Crystal	Symmetry	System	Functional	Remark	Result
rutile germanium dioxide	-	(Vac_Ge–H_i) defect complex, charge -2, spin 1/2, about Cs symmetry, nucleus: Ge with 6 O at 1.78 to 1.95 Å, 3.37 Å from the atom with the most spin, mean of 2 alike	PBEsol on HSE06 geometries	the isotropic part lacks core polarization	isotropic component of the germanium-73 hyperfine tensor 2.06 MHz; b(⁷³Ge) (hyperfine tensor with A∥ = a + 2b) -0.04 MHz
(2×2)-O/Ru(0001) (0.25 ML, hcp hollow)	-	N atom (in C2H6N; bonded to 2 C, and to Ru of the surface) of reacted Sn(NMe2)4 (split into C6H18N3Sn (on Ru) and C2H6N (on Ru)), adsorbate coverage of 0.99 per nm²	r²SCAN on r²SCAN+rVV10 geometries	other products may be lower	ground-state Bader charge of N -1.05 e; final-state partial charge on N from Bader analysis, including the charge of the core hole -1.12 e; extra electrons in the adsorbate's Bader volumes with the core hole relative to the ground state (overestimate of charge transfer) 0.82
monoclinic HfO2	P21/c	Li on Hf's site, charge -3	DFT-r2SCAN	such values missed their lab check	O 1s XPS binding energy shift from the pristine host (initial-state approximation, one atom 1.9 Å away from the defect center) -1.28 eV; O 1s XPS binding energy shift from the pristine host (initial-state approximation, one atom 2.0 Å away from the defect center) -1.34 eV; O 1s XPS binding energy shift from the pristine host (initial-state approximation, one atom 2.2 Å away from the defect center) -1.19 eV; O 1s XPS binding energy shift from the pristine host (initial-state approximation, one atom 2.3 Å away from the defect center) -1.20 eV; O 1s XPS binding energy shift from the pristine host (initial-state approximation, one atom 2.4 Å away from the defect center) -1.04 eV; O 1s XPS binding energy shift from the pristine host (initial-state approximation, one atom 2.5 Å away from the defect center) -1.25 eV
Si3Ge (P-4m2) with Ga on 1.04% of the Si sites (3.8×10²⁰ cm⁻³)	-	ordered alloy, periodic array of neutral dopants, site beside 2 Si and 2 Ge, at the undoped r2SCAN lattice, site symmetry mm2, no spin-orbit coupling	DFT-r2SCAN	not checked against measurements; another form is close in energy, and other methods may prefer it	ratio of free-hole concentration to dopant concentration 1
amorphous Si2N2O slab bearing NH2 (1.7 nm⁻²), OH (3.4 nm⁻²) and NH (3.4 nm⁻²)	-	HfCl4 adsorbed on a full inhibitor layer of (dimethylamino)trimethylsilane (bound by SiMe3(NMe2) + H* → SiC3H9* + C2H7N; 2.5 per nm²), less one molecule per cell,, lateral cell area: 1.18 nm²	transition-state theory on rev-vdW-DF2//r²SCAN+rVV10	not checked against measurements; one patch of a glass that a learned potential made; the slab has a lower form; with estimated vibrations	Arrhenius activation energy for molecular desorption (250 °C) 0.78 eV; log10 k_des (k_des in s⁻¹) for desorption of the intact molecule at 150 °C 9.1; log10 k_des (k_des in s⁻¹) for desorption of the intact molecule at 250 °C 10.9; log10 k_des (k_des in s⁻¹) for desorption of the intact molecule at 350 °C 12.1
wurtzite-phase Zn0.67Mg0.33O with an uncompensated oxygen vacancy concentration of 2.08% of O sites	-	zero external stress, single Zn32Mg16O47 SQS cell, concerted ferroelectric switching via layered hexagonal geometry	DFT-r2SCAN	not checked against measurements	ΔEsw (switching barrier) 61.7 meV per formula unit; E_reversed − E_initial (dopants fixed in place) 0.3 meV per formula unit; half the switched polarization along c 82.8 μC/cm²
amorphous SiO2 with 4.1 OH per nm²	-	C atom (in C5H9N2, which has no bond to the surface; bonded to H, C and N; one of 2 alike) of reacted 1,3-dimethylimidazol-2-ylidene (turned into C5H9N2 (with H from the slab, with no bond to the surface)), coverage 0.69 per nm²	PBEsol ΔSCF on r²SCAN+rVV10 geometries	its lab check passed, but had no case like this; one small patch, and a learned potential made the glass; the surface is metastable, as it has a lower form; other products may be lower	EB(C 1s) (adsorbate-free surface E_vac = 0, calibrated to one experimental line) 292.11 eV
zinc oxide	-	zinc-site vanadium	DD-RSH-CAM	less sure for a partly filled d or f shell; the host's gap may be too wide; this method missed its lab check	E(3+/2+) - E_VBM 1.08 eV; E_CBM - E(3+/2+) 2.86 eV; E(2+/+) - E_VBM 1.85 eV; E_CBM - E(2+/+) 2.09 eV
wet-chemical oxidation of the Si-H bond in SiH2F-H with aqueous PAA (peracetic acid)	-	multistep oxidation in 1 M etchant with 3 extra explicit solvent waters	ωB97M-V/SMD//B3LYP-D4	this method missed its lab check; the change with temperature is unreliable	Δ‡G at 80 °C (greatest increase from the reactants or any preceding local minimum) 97.5 kJ/mol; decadic logarithm of the Eyring–Polanyi rate per bond in s⁻¹ at 80 °C with etchant at 1 mol dm⁻³ -1.5
SiH3Br on Si-terminated C54 TiSi2(111) with 17.6 preadsorbed Si atoms per nm²	-	simulation cell of 1.36 nm² in the surface plane	rev-vdW-DF2	the surface itself rearranges; the layer rearranges into a lower form than its reference; the layer has a lower arrangement that the search missed; the search may have missed a lower arrangement of the layer	internal Si-H bond length of the adsorbate 1.49 Å; internal Si-Br bond length of the adsorbate 2.25 Å
clean Cu(111)	-	ordered monolayer of the phosphonic acid C6H6F9O3P (R-PO(OH)2 → RPO3H* + ½ H2, R = 1H,1H,2H,2H-perfluorohexyl), 2.6 molecules/nm², 1 per cell	optB88-vdW on rev-vdW-DF2 geometries	not checked against measurements; noisy by about 0.05 eV	φ (uncoated substrate) 5.09 eV
α-AlF3(01-12) at the pentacoordinated surface site	-	reaction Al(C2H5)* + F* + C2H6(g) → Al(C2H5)2* + HF(g) at a top Al atom (originally bonded to 5 F), lateral cell area of 1.92 nm²	rev-vdW-DF2//r²SCAN+rVV10	not checked against measurements; a state may be metastable	ligand uptake energy (negative = exothermic) 3.63 eV
aqueous C6H4N3⁻	-	singlet; ligand, in any protonation state: benzotriazole	B3LYP-D4/C-PCM with no outer waters	-	largest harmonic wavenumber 3192 1/cm
gas-phase ligand-exchange reaction GaF3 + Zn(C2H5)2 → Ga(C2H5)F2 + Zn(C2H5)F	-	-	ωB97X-D3(BJ)	-	r_Ga–C (new bond in product 1) 1.94 Å; Ga-C Mayer BO (bond formed, product 1) 1.06; q_Hirshfeld(Ga) in product 1 0.67 e; r_Zn–F (new bond in product 2) 1.76 Å; Zn–F Mayer bond order in the second product (new bond) 0.79; Hirshfeld charge of the zinc atom in the second product 0.56 e
hydrogenated amorphous silicon carbon nitride (SiCN:H) with 21 at.% H (model composition Si46N32C26H28)	-	reaction Si-N + HF → Si-F + H-N of one molecule with one Si-N bond, for a single 1.77 Å bond selected for its low transition-state energy, attacked Si coordinated by 1 H and 3 N, leaving N by 3 Si at 113° and 116° to that bond	r²SCAN+rVV10	barely checked against measurements; the glass is a bond-switching model; this glass's gap and easiest reactions may be those of defects; probably about 0.2 eV too low, to judge by coupled cluster on molecules	transition-state energy relative to the gas-phase molecule and pristine glass -0.27 eV; Ea (from the molecule's lowest state next to the bond) 0.26 eV
zinc-blende SiGe	F-43m	interstitial C, an ordered alloy, charge -1, spin 1/2, about Cs symmetry, nucleus: Si with 1 C at 1.78 Å and 3 Ge at 2.37 to 2.49 Å, 3.07 Å from the atom with the most spin	DFT-HSE06	the isotropic part lacks core polarization	isotropic part of the ²⁹Si hyperfine tensor -70.7 MHz; A_dip(²⁹Si) (A∥ = A_iso + 2A_dip) -1.28 MHz